DFT results

1. intermetallic Au7Ag3Sn2Bi3 [P3m1, no. 156]: rev-vdW-DF2 density of states within about 0.4 eV of the Fermi level 0.359 states/eV per atom
2. Fe2SiO4 (ferrous orthosilicate) [Fmm2, no. 42], [010]–[100] shear strain: +4.5%: LDA (remark: doubtful) density of states within about 0.4 eV of the Fermi level 0.590 states/eV per atom
3. hafnium niobium titanium oxide (HfNb2TiO8) [Cmm2, no. 35], +3% [001] uniaxial strain, lateral dimensions fixed: PBEsol (remark: doubtful) density of states within about 0.4 eV of the Fermi level 0.577 states/eV per atom
4. Ge4WSnO8 [P2/m]: PBE density of states within about 0.4 eV of the Fermi level 0.193 states/eV per atom
5. NbSTe [P-6m2], P-6m2 order with 30% unlike pairs: LDA (remark: doubtful) density of states within about 0.4 eV of the Fermi level 0.842 states/eV per atom
6. HfTi2Mo3N6 [P3m1]: PBE density of states within about 0.4 eV of the Fermi level 0.404 states/eV per atom
7. hafnium titanium nitride (HfTi2N3) [P-3m1, no. 164]: PBEsol density of states within about 0.4 eV of the Fermi level 0.374 states/eV per atom
8. titanium vanadium niobium silicide (TiV2NbSi8) [Pmm2, no. 25], (001) plane strained biaxially by +2%: r2SCAN density of states within about 0.4 eV of the Fermi level 0.495 states/eV per atom, mean in-plane stress, positive in tension 6.246 GPa
9. Co3S4 (tricobalt tetrasulfide) [Fd-3m, no. 227], (001) plane strained biaxially by +1%: PBE density of states within about 0.4 eV of the Fermi level 0.675 states/eV per atom, energy relative to the unstrained cell 1.573 meV/atom, mean in-plane stress, positive in tension 1.880 GPa
10. Ga2 Ge3 Se6 [R3m, no. 160]: LDA density of states within about 0.4 eV of the Fermi level 0.231 states/eV per atom
11. ruthenium cobalt nickel silicide (RuCo2NiSi8) [P2/m, no. 10], (100) plane strained biaxially by -3.6%: PBEsol density of states within about 0.4 eV of the Fermi level 0.354 states/eV per atom
12. niobium ruthenium oxide (NbRu3O8) [Cmmm, no. 65]: PBE density of states within about 0.4 eV of the Fermi level 0.544 states/eV per atom
13. Hf2TaNbC4 [Imma], Imma order with 46% unlike pairs: PBEsol density of states within about 0.4 eV of the Fermi level 0.282 states/eV per atom, energy relative to the P2/m order -0.477 meV/atom
14. TiCo6Ge6 [P6/mmm], +2% biaxial strain in the (11-20) plane, other dimensions held: TPSS density of states within about 0.4 eV of the Fermi level 0.790 states/eV per atom
15. Ti2C [Fd-3m]: PBEsol density of states within about 0.4 eV of the Fermi level 0.524 states/eV per atom
16. Cd3S2Se [P2/m], -0.8% biaxial strain in the (001) plane: PBE+SOC density of states within about 0.4 eV of the Fermi level 0.084 states/eV per atom